Formula; Symmetry; Functional; Remark; Highest-frequency Γ mode without LO–TO splitting [1/cm]
orthorhombic Re2W; Fmmm, No. 69; SevenNet-0 (machine-learned potential); without LO-TO splitting; 171